Computed values

| compound | space group | system | theory | result |
|---|---|---|---|---|
| FeBa2O2F2 | #139 | - | r²SCAN | electronic density of states near the Fermi level (within about 0.4 eV) 0.220 states/eV per atom; spin polarization P close to the Fermi level -74.20 %; maximum atom-resolved spin moment 3.413 μB |
| Ag2Au | #189 | Pd replacing Au (site 1 of 2), 1-in-9 replacement | r²SCAN-L | electronic density of states near the Fermi level (within about 0.4 eV) 0.278 states/eV per atom |
| Al3ZnSr2 | #8 | Ca replacing Sr (site 2 of 2), 1-in-8 replacement | WC | electronic density of states near the Fermi level (within about 0.4 eV) 0.445 states/eV per atom |
| MoW3Nb3Ta | #160 | - | r²SCAN+SOC | electronic density of states near the Fermi level (within about 0.4 eV) 0.726 states/eV per atom |
| Au4Ta | #12 | - | HISS | electronic density of states near the Fermi level (within about 0.4 eV) 0.473 states/eV per atom |
| AgAu3Sr2 | #8 | neutral vacancy on the Sr sublattice (site 2 of 2), 24-atom host supercell | r²SCAN+SOC | electronic density of states near the Fermi level (within about 0.4 eV) 0.292 states/eV per atom |
| Pt4VSSe9 | #156 | - | rMS-RPBEl | electronic density of states near the Fermi level (within about 0.4 eV) 0.261 states/eV per atom; spin polarization P close to the Fermi level 49.18 %; maximum atom-resolved spin moment 1.619 μB |
| Nb4Ta2CN5 | #12 | - | r²SCAN | electronic density of states near the Fermi level (within about 0.4 eV) 0.275 states/eV per atom |
| anti-Th3P4-type Yb4As3 | - | neutral interstitial H, 28-atom host supercell | r²SCAN | electronic density of states near the Fermi level (within about 0.4 eV) 0.544 states/eV per atom |
| AlTa4C3 | #194 | - | optPBE-vdW | electronic density of states near the Fermi level (within about 0.4 eV) 0.313 states/eV per atom |
| NiCo3Fe4B4 | #38 | neutral vacancy on the B sublattice, 36-atom host supercell | PBEsol | electronic density of states near the Fermi level (within about 0.4 eV) 0.944 states/eV per atom; spin polarization P close to the Fermi level -27.71 %; cell spin magnetic moment 29.61 μB; maximum atom-resolved spin moment 1.974 μB |
| ZrPt6Zn5 | C2/m | neutral Zn vacancy (site 2 of 3), 36-atom cell | BEEF-vdW | electronic density of states near the Fermi level (within about 0.4 eV) 0.269 states/eV per atom |